With r²SCAN, we obtain for MoNiAg2Al6 [Amm2] (-3% uniaxial strain along [100], other dimensions held) an average nearest-neighbor distance ⟨d<sub>NN</sub>⟩ of 2.568 Å, a d<sub>min</sub>(Al–first shell) of 2.466 Å and a largest Al–ligand distance in the first coordination shell of 3.180 Å.
Calculations on Zn<sub>2</sub>PbO<sub>3</sub> [Immm, No. 71] (P = 10 GPa) with MACE-MPA-0 (machine-learned potential) yield a volume per atom of 12.3 Å3/atom.
Calculations on Al<sub>2</sub>Rh<sub>3</sub>Mo [P4/mmm, No. 123] ([001] axis strained uniaxially by -1.5%) with MACE-MPA-0 (machine-learned potential) yield an E<sub>strained</sub> − E<sub>unstrained</sub> of 2.176 meV per atom and a uniaxial stress (tension positive) of -3.345 GPa.
Calculations on Tl2H4AsPO8 [C2] with MACE-MPA-0 (machine-learned potential) yield a Voigt–Reuss–Hill shear modulus of 8.09 GPa, a Young's modulus (Voigt–Reuss–Hill average) of 21.31 GPa, a Poisson's ratio (Voigt–Reuss–Hill average) of 0.317, a longitudinal acoustic velocity (polycrystalline average) of 2.579 km/s, a transverse elastic wave velocity in the polycrystal of 1.335 km/s and a Debye temperature from elastic constants of 181.3 K.
With BEEF-vdW, we obtain for MnI<sub>3</sub> (manganese triiodide) [P6<sub>3</sub>/mcm, No. 193] (moments alternating up-down-up-down) a magnetization M of 0.00 Bohr magnetons per atom.
With HSE, we obtain for NiPdScMg [F-43m, No. 216] a heat of formation of -0.65 eV per atom.
Calculations on Hf<sub>4</sub>Ba<sub>5</sub>Te<sub>13</sub> [I4/mmm, No. 139] with LDA (remark: doubtful: it includes the strain energy of another functional's geometry) yield a heat of formation of -1.15 eV per atom.
Calculations on CdIn<sub>2</sub>Te<sub>2</sub> [P2<sub>1</sub>/m, No. 11] with r²SCAN yield a heat of formation of -0.26 eV per atom.
With LAK, we obtain for Na<sub>2</sub>SiAsP [Ima2, No. 46] (remark: doubtful: it includes the strain energy of another functional's geometry) a heat of formation of -0.47 eV per atom.
With PET-OMat-S (machine-learned potential), we obtain for VFeCoPd [Pmmm] a Voigt–Reuss–Hill shear modulus of 99.22 GPa, a Young's modulus (Voigt–Reuss–Hill average) of 246.7 GPa, a Poisson's ratio (Voigt–Reuss–Hill average) of 0.243, a longitudinal acoustic velocity (polycrystalline average) of 5.706 km/s, a transverse elastic wave velocity in the polycrystal of 3.323 km/s and a Debye temperature from elastic constants of 472.0 K.
With LDA, we obtain for VHf<sub>2</sub>Se<sub>6</sub> [C2/m, No. 12] (remark: doubtful: it includes the strain energy of another functional's geometry) a heat of formation of -1.09 eV per atom.
With LDA, we obtain for Ag<sub>5</sub>ZrMg<sub>4</sub> [P4/mmm, No. 123] (+1% equibiaxial strain in (110)) a D(E) averaged from about 0.2 eV below to about 0.2 eV above E<sub>F</sub> of 0.485 states/eV per atom.